Calculated properties

r2SCAN+rVV10 gives polar orthorhombic HfO$_{2}$ (space group Pca2_1) with 12.5% of the cations replaced by Sc and 6.25% by Mo (stress-free, Hf$_{26}$Sc$_{4}$Mo$_{2}$O$_{64}$ SQS supercell, one configuration) (remark: not checked against measurements) a one third of the trace of the optical dielectric tensor of 4.97.
r2SCAN gives substitutional Ge on the Rh site at the Σ3 (112)[1$\bar{1}$0] symmetric tilt grain boundary of CsCl-type RhAl (solute at the Rh site with the most free volume, 1 atom per 0.87 nm²) (remark: not checked against measurements) a segregation energy E$_{seg}$ (zero: solute substituting in bulk RhAl, negative: bound) of -0.63 eV.
HISS predicts that Ni$_{\mathrm{Ti}}$ in anatase titanium dioxide (#141) (total magnetization (μB): 0 for q = 0, 1 for q = -1) (remark: the same atoms are lower as another defect; this method missed its lab check) has a trap level E$_{t}$ − E$_{v}$ (−/0) of 1.29 eV and a trap depth E$_{c}$ − E$_{t}$ (−/0) of 3.17 eV.
PBEsol predicts that a periodically ordered alloy containing 1 In_Mo per 16 Mo lattice sites in molybdenum (#229) (uncharged Mo$_{15}$In ordered cell, symmetry Pm-3m) has a lattice constant a$_{avg}$ expressed for the parent unit cell of 3.148 angstrom.
PBEsol at r2SCAN's lattice gives Cl on C's site in 4H-SiC (P63mc) (4H polytype, charge +3, C3v symmetry, atom: the defect's Cl, with 4 Si as neighbours) an ω$_{E}$ (stiffest axis, all other atoms clamped) of 289 cm^-1.
PBEsol gives Co migration by the interstitial mechanism in rutile SnO2 (P42/mnm) (path: the lowest for long-range travel along one line, charge +3) (remark: a change of spin could lower the barrier; not checked against measurements) a migration barrier of 1.15 eV and a migration volume ΔV$_{m}$ = ∂E$_{m}$/∂P of 4.1 Å^3.
r2SCAN ΔSCF gives an In atom (with a share of the trapped electrons; neighbours O at 2.12, 2.14, 2.16 and 2.45 Å; nearest metal Zn at 2.75 Å; 3.15 Å from the defect) at interstitial H (charge -1; as a hydroxyl; nearest metals Zn at 2.4 Å, Zn at 2.4 Å, Ga at 2.8 Å, In at 2.9 Å and Ga at 3.0 Å) in amorphous In-Ga-Zn oxide (In:Ga:Zn = 2:1:1) (remark: not checked against measurements; a learned potential made the glass; it may ionize in a larger cell; metals trap two of the electrons, and in HSE06 such forms are almost never as stable as charge +1; without the cell's charged background, about 0.2 eV higher per unit of positive charge) a XPS chemical shift ΔE$_{b}$ of the In 3d level relative to its mean in the defect-free film of -0.30 eV.
HISS predicts that a vacancy of Al next to a vacancy of N in wurtzite AlN (P63mc) (net spin 0 μB at charge +2 and 1 μB at charge +1) (remark: the spin is unsure; may be a broken-symmetry spin state; such values missed their lab check) has a vertical luminescence energy for conduction-band electron capture, initial defect charge +2 of 4.01 eV, a vertical electron photoionization energy of the defect in charge state +1 of 5.79 eV, a vertical transition energy for radiative hole capture, initial charge state +1 of 0.83 eV and a vertical valence-band-to-defect transition energy, initial charge +2 of 2.61 eV.
transition-state theory with Eckart tunneling on ωB97M-V//ωB97X-D3(BJ) gives the gas-phase abstraction Co(acac)2 + OH → Co(CH3C(O)CHC(CH2)O)(acac) + H2O (acac: acetylacetonate) (remark: not checked against measurements) a log10 of the reaction efficiency k/k$_{coll}$ at 100 °C in the high-pressure limit of -3.6, a log10 of the reaction efficiency k/k$_{coll}$ at 200 °C in the high-pressure limit of -3.6, a log10 of the reaction efficiency k/k$_{coll}$ at 300 °C in the high-pressure limit of -3.6 and a log10 of the reaction efficiency k/k$_{coll}$ at 400 °C in the high-pressure limit of -3.6.
LAK on r2SCAN geometries gives an O atom (bonded to 1 In, 1 Ga and 2 Zn; 3.09 Å from the defect) at an O vacancy holding one H (charge -1; as H on metal; the missing O was bonded to 1 In, 1 Ga and 2 Zn; nearest metals Ga at 1.7 Å, Zn at 1.9 Å, In at 2.1 Å, Zn at 2.2 Å and Zn at 3.4 Å) in a-InGaZnO$_{4}$ model prepared by cooling at 270 K/ps (remark: such values missed their lab check; a learned potential made the glass; metals trap two of the electrons, and in HSE06 such forms are almost never as stable as charge +1) a nuclear quadrupole coupling constant C_Q of ¹⁷O of 3.69 MHz.
r2SCAN predicts that an O atom (bonded to 2 In and 1 Ga; 3.08 Å from the defect) at an O vacancy with one H 2.7 Å away (charge -1; as H on metal; the missing O was bonded to 3 In; the metals nearest to the vacant site are Ga at 1.6 Å, In at 2.1 Å, In at 2.1 Å, In at 2.2 Å and In at 3.9 Å) in amorphous 10:1:1 indium-gallium-zinc oxide (remark: such values missed their lab check; a learned potential made the glass; it may ionize in a larger cell; metals trap two of the electrons, and in HSE06 such forms are almost never as stable as charge +1) has a nuclear quadrupole coupling constant C_Q of ¹⁷O of 5.45 MHz and an EFG asymmetry parameter η of 0.64.
HSE06 on r2SCAN geometries gives InAs (space group F-43m) doped with 5.6×10²⁰ cm⁻³ Cl occupying 3.12% of the As sublattice (periodic array of neutral dopants, at the undoped r2SCAN+rVV10 lattice, site symmetry mm2, no spin-orbit coupling) (remark: not checked against measurements; the host is distorted throughout the cell) a theoretical bandgap from the top of the filled bands to the bottom of the empty bands in the doped cell, on the sampled k-mesh of 0.643 eV.
HSE06 predicts that the S$_{\mathrm{N}}$–H$_{\mathrm{i}}$ complex in c-boron nitride (charge +1, spin 1/2, about Cs symmetry, nucleus: B with 3 N at 1.52 to 1.54 Å and 1 S at 1.78 Å, 2.57 Å from the atom with the most spin) (remark: this charge is never the stable one; in a test radical the isotropic part was over 25% off the all-electron value) has a ¹¹B Fermi contact term A$_{iso}$ of 17.9 MHz and a ¹¹B anisotropic hyperfine constant b (A∥ = a + 2b) of 2.02 MHz.
G0W0@ωB97X-D3(BJ)//ωB97X-D3(BJ) gives gaseous AlH2(nPr) (name: dihydrido(propyl)aluminium) (remark: not checked against measurements) a binding energy of occupied level 8, counted from the highest, with levels of like energy grouped of 15.3 eV, a binding energy of occupied level 9, counted from the highest, with levels of like energy grouped of 15.9 eV, a binding energy of occupied level 10, counted from the highest, with levels of like energy grouped of 19.4 eV, a binding energy of occupied level 11, counted from the highest, with levels of like energy grouped of 22.0 eV and a binding energy of occupied level 12, counted from the highest, with levels of like energy grouped of 24.9 eV.
DD-PBE0 on HSE06 geometries gives Mg on Hf's site next to W on Hf's site in HfZrO4 (Pc) (polar orthorhombic phase, Hf and Zr in alternate (001) planes, charge -1, spin 1/2, about C1 symmetry, nucleus: W with 7 O at 1.92 to 2.27 Å, part of the defect and with the most spin) (remark: transition-metal guests' couplings missed their lab check; much of the isotropic part may be the PAW potential's error; the PAW potential made test molecules' isotropic parts too large; the orbital term is left out, and may be large; the isotropic part lacks core polarization) a ¹⁸³W isotropic hyperfine coupling constant of -195 MHz.
HSEsol gives the Mg$_{\mathrm{Al}}$–Si$_{\mathrm{Al}}$ complex in rhombohedral lanthanum aluminate (#167) (most stable geometry for each charge state) (remark: not checked against measurements) a trap level E$_{t}$ − E$_{v}$ (+/2+) of 0.08 eV.